Simulation summary

According to LAK on r2SCAN geometries, an H atom (of a hydroxyl; nearest O at 0.972 and 2.03 Å; its O has Zn at 1.97 Å (which has 4 O), Zn at 1.99 Å (5 O)) at interstitial H (charge +1; as a hydroxyl; nearest metals Zn at 2.4 Å, Zn at 2.5 Å, In at 2.7 Å, Ga at 2.7 Å and Zn at 2.8 Å) in InGaZnO4 (amorphous, quench rate = 3 K/ps) (remark: such values missed their lab check, which had only other elements; a learned potential made the glass; includes a lasting rearrangement of the glass) has a quadrupole coupling C_Q of ²H of 0.273 MHz and a field-gradient asymmetry η of 0.08. According to r2SCAN+rVV10, a surface O atom (bonded to Si, and to Xe of the adsorbate; accepting an H bond from O; 0.7 Å below the adsorbate-free surface's top heavy atom) beside reacted XeF2 (split into FXe (on O) and F (on Si)) on SiO2 (amorphous, 4.1 surface OH per nm²) (coverage 0.69 per nm²) (remark: one small patch, and a learned potential made the glass; the surface is metastable, as it has a lower form; other products may be lower) has a bond length O-Si of 1.64 Å, a bond length O-Xe (to the adsorbate) of 2.10 Å and a hydrogen-bond length from H to its acceptor (accepted from O) of 1.77 Å.